Calculations on the reaction Mg(DME)* + 2 Cl* → Mg vacancy + MgCl2(DME)(g) (DME = 1,2-dimethoxyethane) at a top Mg atom (originally bonded to 5 Cl) on (10-14) facet of MgCl₂ (simulation cell with a 1.56 nm² cross-section parallel to the surface) with rev-vdW-DF2//r²SCAN+rVV10 (remark: not checked against measurements) yield a desorption energy (E_des) of the etch product of 2.58 eV.
Calculations on the reaction SiH3SiH2SiH2* → SiH2SiH2* + SiH3* on Si-terminated PtSi(011) (axes b < a < c) with rev-vdW-DF2 (remark: not checked against measurements) yield an energy of reaction with all species adsorbed separately of -1.35 eV.
With r²SCAN+rVV10, we obtain for SnCl₄(ads) on clean Cu(111) (coverage 1.14 per nm², reacted: split into SnCl2 (on Cu) and 2 × Cl (on Cu), 2 Sn-Cl bonds opened) (remark: this method missed its lab check) an adsorption energy of the reacted state relative to the gas-phase molecule (negative if exothermic) of -3.73 eV.
Calculations on a Mo atom (in a molecule with no bond to the surface; bonded to 4 N) of intact adsorbed Mo(NMe2)4 on a-SiO₂ (4.1 OH/nm²) (adsorbate coverage of 0.69 per nm²) with PBEsol ΔSCF on r²SCAN+rVV10 geometries (remark: not checked against measurements; one small patch, and a learned potential made the glass; the surface is metastable, as it has a lower form; at best metastable, as a reacted form is lower; less sure for a transition metal in a compound) yield a core-level Mo 3d5/2 binding-energy shift (relative to Mo bonded to 4 N in gaseous Mo(NMe2)4) of 0.64 eV.
Calculations on Sc:ZrO₂ in the antipolar Pbca phase, 6.25 cation% Sc, with compensating V_O on 1.56% of O sites (film constrained in plane to the (111) net of the polar phase, biaxially strained by +3%, own lowest-energy orientation, alloy modeled by one Zr₃₀Sc₂O₆₃ SQS) with LDA (remark: not checked against measurements; the polar phase is strongly distorted) yield an energy referenced to the polar Pca21 film of 4.0 meV per formula unit.
With HSE06 on r²SCAN geometries, we obtain for an In atom (bonded to 5 O; 2.82 Å from the defect) at an O vacancy (charge +2; the missing O was bonded to 2 In and 1 Zn; nearest metals In at 2.3 Å, In at 2.4 Å, Zn at 2.8 Å, In at 2.8 Å and In at 3.1 Å) in amorphous 2:1:2 indium-gallium-zinc oxide (remark: such values missed their lab check, which had only other elements; a learned potential made the glass) a C_Q (e²qQ/h) of ¹¹⁵In of 132 MHz.
With transition-state theory on optB88-vdW//r²SCAN+rVV10, we obtain for the reaction O-H* + Ru(tmm)(CO)3 → O-Ru(CO)3(tmm·H)* (Ru(tmm)(CO)3 = tricarbonyl(trimethylenemethane)ruthenium) at a full inhibitor layer of butanethiol (bound by BuSH + OH* → C4H9S* + H2O; 2.7 per nm²) on amorphous TiO2 with 4.1 OH per nm² (1.46 nm² cell, gas at 10 Pa) (remark: not checked against measurements; a higher saddle may lie on the way; a surface atom is drawn up, over an unknown barrier; an unconfirmed saddle; one patch of a glass that a learned potential made; with estimated vibrations) a log10 k_fwd (k_fwd in s⁻¹, adsorbed reactant) at 250 °C of -3.5.
Calculations on the gas-phase reaction Mo(PhEt)(CO)3 → Mo(PhEt)(CO)2 + CO (PhEt: ethylbenzene) with ωB97M-V//PBE0-D3(BJ) (remark: this method missed its lab check) yield a BDE at 298 K of 204.0 kJ mol⁻¹, a Gibbs free energy change of the reaction at 298 K and 1 bar of 157 kJ mol⁻¹, a Gibbs free energy change of the reaction at 500 K and 1 bar of 124 kJ mol⁻¹ and a Gibbs free energy change of the reaction at 700 K and 1 bar of 92 kJ mol⁻¹.
With ωB97M-V//r²SCAN+rVV10, we obtain for the reaction Hf* + 4 F* + 4 HCl(g) → Hf vacancy + HfCl4(g) + 4 HF(g) at a top Hf atom (originally bonded to 6 F) on HfF₄ (amorphous) (simulation cell with a 1.39 nm² cross-section parallel to the surface) (remark: r2SCAN+rVV10 missed its lab check on which materials etch; one site of one small amorphous model) an overall energy of reaction per atom etched of 3.81 eV.
With harmonic transition-state theory on optB88-vdW//rev-vdW-DF2, we obtain for the surface reaction Al(CH₃CH(CH₂)CH₃)Cl₂(ads) → AlCl₂(ads) + CH₃CH(CH₂)CH₃(ads) on the Al termination of RuAl(100) (remark: the same calculation in rev-vdW-DF2 missed its lab check on barriers) a log10 of the rate constant of the forward reaction in s⁻¹ at 200 °C of 1.6, a log10 of the rate constant of the forward reaction in s⁻¹ at 300 °C of 3.7, a log10 of the rate constant of the forward reaction in s⁻¹ at 400 °C of 5.1, a log10 of the reverse reaction rate per site in s⁻¹ at unit coverages and 300 °C of 8.6 and a log10 of the probability of reaction per surface impingement from the gas at 300 °C of 0.0.
With DD-r²SCAN, we obtain for a vacancy of As next to a vacancy of Ga in CuAu-I ordered InGaAs2 (P-4m2) (an ordered alloy, in its lowest form at each charge) (remark: not checked against measurements) a relaxation volume of the defect with charge -2, electron chemical potential at the VBM of -27.2 Å^3, a relaxation volume (charge state -2, electron reservoir at the CBM) of -59.1 Å^3, a biaxial strain coefficient of the formation energy ((001) plane, tensile strain positive) in charge state -2, Fermi energy at the valence-band maximum of 208 meV/%, a minimum strain derivative of the defect formation energy over orientations, uniaxial tension along [100] of the tetragonal cell, charge state -2, Fermi level at the VBM of 40 meV/% and a max ∂E_form/∂ε for uniaxial stress along tetragonal [100], tension positive, maximum taken over orientations, charge state q = -2, εF = VBM of 164 meV/%.
With r2SCAN, we obtain for a Zn atom (bonded to 4 O; 3.71 Å from the defect) at interstitial H (charge -1; as a hydroxyl; nearest metals Zn at 2.3 Å, Zn at 2.5 Å, In at 2.7 Å, In at 2.9 Å and In at 2.9 Å) in amorphous In-Zn mixed oxide with a molar In-to-Zn ratio of 2:1 (remark: such values missed their lab check; a learned potential made the glass; it may ionize in a larger cell; metals trap two of the electrons, and in HSE06 such forms are almost never as stable as charge +1; includes a lasting rearrangement of the glass; the sign means little, as η is near 1) a C_Q(⁶⁷Zn) of -21.3 MHz and a η (EFG) of 0.93.
With LAK on r²SCAN geometries, we obtain for heavily Te-doped Si₃Ge (P-4m2) with 2.08% substitution on the Si sublattice (7.5×10²⁰ cm⁻³) (ordered alloy, periodic array of neutral dopants, site beside 2 Si and 2 Ge, at the undoped r2SCAN lattice, site symmetry mm2, no spin-orbit coupling) (remark: not checked against measurements; another form is close in energy, and other methods may prefer it) an energy of the conduction valley at 0.33 of the way from Γ to Z relative to the band edge (undoped host) of 0.156 eV and a change on doping in the energy of the conduction valley at 0.33 of the way from Γ to Z relative to the band edge of -0.099 eV.
Calculations on a scandium-for-gallium substitution (ScGa) in β-gallium oxide (neutral defects on octahedrally coordinated Ga sites at 1×10²⁰ cm⁻³, orientation-averaged) with HSE06 (partly with r²SCAN force constants) + T-matrix and Boltzmann transport (remark: the same calculation in r2SCAN missed its lab check) yield a lattice thermal conductivity at 300 K with defect scattering from the mass difference only of 16.1 W/m-K and a lattice thermal conductivity at 300 K with defect scattering from force-constant changes only of 15.8 W/m-K.
With r²SCAN+rVV10, we obtain for the reaction O-H* + HfCp2Me2 → O-Hf(C5H5)Me2* + CpH (HfCp2Me2 = bis(cyclopentadienyl)dimethylhafnium) on a-Al₂O₃ (7.2 OH/nm²) (cell footprint 1.11 nm²) (remark: not checked against measurements; one patch of a glass that a learned potential made; the slab has a lower form) a reaction energy with the products still adsorbed, referenced to the separated reactants of -1.19 eV, a reaction energy from the separated reactants to the separated products of -0.46 eV, an annealed-surface reaction energy, separated reactants to separated products of -0.63 eV and an energy required to desorb the gaseous product of 0.73 eV.
With r²SCAN+rVV10, we obtain for a freestanding (001)-oriented Hf₀.₅Zr₀.₅O₂ thin film 8 cation layers thick, cut from the ferroelectric orthorhombic Pca2_1 phase (c-axis polarization, alternating hafnium and zirconium planes, uptake of 2 H₂O per face, negative face gaining 1 H⁺ from the positive face, both per 26 Å² cell) (remark: not checked against measurements) a (d_1,2 − d_bulk)/d_bulk for cation planes numbered from the +P face of -0.2 %, a (d_2,3 − d_bulk)/d_bulk for cation planes numbered from the +P face of -0.5 %, a (d_3,4 − d_bulk)/d_bulk for cation planes numbered from the +P face of -0.1 %, a (d_4,5 − d_bulk)/d_bulk for cation planes numbered from the +P face of -0.1 %, a (d_5,6 − d_bulk)/d_bulk for cation planes numbered from the +P face of -0.1 % and a (d_6,7 − d_bulk)/d_bulk for cation planes numbered from the +P face of 0.2 %.